DFT results

Q: What does r2SCAN+rVV10 give for trigonal barium metavanadate (P-31m)?
A: The magnetic moment per atom is 0.00 μ_B/atom.

Task: estimate the r²SCAN result for orthorhombic Pd8P (Pnma).
Answer: magnetic moment per atom 0.00 μ_B/atom

Task: estimate the r2SCAN+rVV10 result for Pt9Au (C2/m).
Answer: magnetic moment per atom 0.00 μ_B/atom

Q: What does r2SCAN+rVV10 give for orthorhombic Sr4CuGaSi2 (Amm2)?
A: The magnetic moment per atom is 0.10 μ_B/atom.

Q: What does r²SCAN give for trigonal Ti4NbGe3 (P-31m)?
A: The magnetic moment per atom is 0.00 μ_B/atom.

Q: What does r²SCAN give for MgGa (I41/a)?
A: The magnetic moment per atom is 0.00 μ_B/atom.

Q: What does r2SCAN+rVV10 give for tetragonal TlYTe4 (P4/nbm)?
A: The magnetic moment per atom is 0.00 μ_B/atom.

Q: What does GGA-PBEsol give for magnesium aluminium oxide spinel (Fd-3m)?
A: The magnetic moment per atom is 0.00 μ_B/atom.

Q: What does r²SCAN give for monoclinic RbKBi2O6 (C2)?
A: The magnetic moment per atom is 0.00 μ_B/atom.

Task: estimate the r2SCAN+rVV10 result for hexagonal BaGaGe (P6_3/mmc).
Answer: magnetic moment per atom 0.00 μ_B/atom

Task: estimate the r2SCAN+rVV10 result for Ca(OH)Cl (P63mc).
Answer: magnetic moment per atom 0.00 μ_B/atom

Task: estimate the r2SCAN+rVV10 result for LiCd2InTe4 (I-42m).
Answer: magnetic moment per atom 0.00 μ_B/atom